Simulation summary

| crystal | symmetry | system | theory | remark | result | observed |
|---|---|---|---|---|---|---|
| CGe₃Si₆ | #8 | -1.5% uniaxial strain along [001] | DFT-r2SCAN | - | frequency of the lowest Γ-point optical mode (negative values denote imaginary frequencies) 103.7 cm^-1 | - |
| Ca₆Se₈Zr | #225 | at 2 GPa | DFT-r2SCAN | - | frequency of the lowest Γ-point optical mode (negative values denote imaginary frequencies) 78.65 cm^-1; ε∞ (isotropic average) 5.488; mean long-wavelength refractive index 2.343; birefringence n∥ − n⊥ relative to the optic axis 0.000 | - |
| Br₆Ga₂Pb | #146 | - | r2SCAN+D3(BJ) | - | frequency of the lowest Γ-point optical mode (negative values denote imaginary frequencies) 28.52 cm^-1 | - |
| AuCa₂In₄Ni | #38 | - | DFT-PBEsol | - | frequency of the lowest Γ-point optical mode (negative values denote imaginary frequencies) 68.66 cm^-1 | - |
| Cl₃IPt | #12 | - | PET-MAD-S 1.6+D3(BJ) (machine-learned potential) | doubtful | frequency of the lowest Γ-point optical mode (negative values denote imaginary frequencies) 52.24 cm^-1 | - |
| CsLaTe₂ | #194 | - | DFT-r2SCAN | - | frequency of the lowest Γ-point optical mode (negative values denote imaginary frequencies) 25.43 cm^-1; direction-averaged lattice contribution to the thermal conductivity at room temperature 1.639 W/(m·K); lattice thermal conductivity perpendicular to the c axis at room temperature 1.927 W/(m·K); c-axis κ_lat at room temperature 1.063 W/(m·K); orientation-averaged phonon thermal conductivity at room temperature for isotopically pure material 1.645 W/(m·K) | - |
| Ba₃Hf₃P₄Sb₂ | #2 | - | PET-MAD-S 1.6 (machine-learned potential) | - | frequency of the lowest Γ-point optical mode (negative values denote imaginary frequencies) 58.54 cm^-1 | - |
| Al2Se5 | C2/m | -1% uniaxial strain along [010] | HSE06+D3(BJ) | - | frequency of the lowest Γ-point optical mode (negative values denote imaginary frequencies) -91.05 cm^-1 | - |
| L12 Pt₃Sn | #221 | - | vdW-DF-C09 | - | frequency of the lowest Γ-point optical mode (negative values denote imaginary frequencies) 94.75 cm^-1 | - |
| La₂STe | #166 | - | SevenNet-l3i5 (machine-learned potential) | - | frequency of the lowest Γ-point optical mode (negative values denote imaginary frequencies) 84.22 cm^-1 | - |
| CaLu2SbN | P4/mmm | - | DFT-PBEsol | - | frequency of the lowest Γ-point optical mode (negative values denote imaginary frequencies) 84.35 cm^-1 | - |
| Ir₂RuW | #119 | - | DFT-PBEsol | - | frequency of the lowest Γ-point optical mode (negative values denote imaginary frequencies) 120.3 cm^-1 | - |
| AlPd₃ | #221 | - | DFT-PBEsol | - | frequency of the lowest Γ-point optical mode (negative values denote imaginary frequencies) 129.0 cm^-1 | - |
| Ga₄NP₂Sb | #156 | +2% uniaxial strain along [1-100], other dimensions held | DFT-PBEsol | - | frequency of the lowest Γ-point optical mode (negative values denote imaginary frequencies) 43.04 cm^-1 | - |
| As₂Ga₃InP₂ | #160 | +3.38% shear strain between [0001] and [1-100] | DFT-HSE06 | - | frequency of the lowest Γ-point optical mode (negative values denote imaginary frequencies) 45.28 cm^-1 | - |
| rubidium hexafluorobromate (RbBrF₆) | #166 | -1.5% biaxial strain in the (10-10) plane | PET-OMat-S (machine-learned potential) | - | frequency of the lowest Γ-point optical mode (negative values denote imaginary frequencies) -36.09 cm^-1 | - |
| Br₆GeK₂Pb | #146 | at 3 GPa | DFT-r2SCAN | - | frequency of the lowest Γ-point optical mode (negative values denote imaginary frequencies) 22.93 cm^-1; ε∞ (isotropic average) 4.742; mean long-wavelength refractive index 2.178 | - |
| YIrCoSi2 | I-4m2 | - | DFT-HSE06 | - | frequency of the lowest Γ-point optical mode (negative values denote imaginary frequencies) 146.8 cm^-1 | - |
| Hf₃InTi₂ | #65 | - | MACE-MPA-0 (machine-learned potential) | - | frequency of the lowest Γ-point optical mode (negative values denote imaginary frequencies) 77.35 cm^-1 | - |
| ferroelectric LiTaO3 | R3c | +0.8% biaxial strain in the (10-10) plane | DFT-PBEsol | - | frequency of the lowest Γ-point optical mode (negative values denote imaginary frequencies) 136.8 cm^-1; ε∞ (isotropic average) 5.079; mean long-wavelength refractive index 2.254 | unstrained LiTaO3 (R3c): electronic permittivity = 4.75 (single crystal, at 500 nm, along c, square of index near 500 nm, not long-wavelength limit), refractive index = 2.18 (at 633 nm, zero field) |
| BiBr₆CsZn | #149 | - | DFT-PBEsol | - | frequency of the lowest Γ-point optical mode (negative values denote imaginary frequencies) 24.40 cm^-1; ε∞ (isotropic average) 3.618; mean long-wavelength refractive index 1.902; birefringence n∥ − n⊥ relative to the optic axis -0.268 | - |
| Co₄CuNb₃ | #139 | - | DFT-r2SCAN | - | frequency of the lowest Γ-point optical mode (negative values denote imaginary frequencies) 113.7 cm^-1 | - |
| Al₄CdP₄Te | #160 | +1% uniaxial strain along [11-20] | DFT-PBEsol | - | frequency of the lowest Γ-point optical mode (negative values denote imaginary frequencies) 27.86 cm^-1 | - |
| Ba₂Br₆KNa | #146 | -1.5% biaxial strain in the (0001) plane | DFT-r2SCAN | - | frequency of the lowest Γ-point optical mode (negative values denote imaginary frequencies) 38.30 cm^-1; ε∞ (isotropic average) 2.677; mean long-wavelength refractive index 1.636; birefringence n∥ − n⊥ relative to the optic axis -0.004 | - |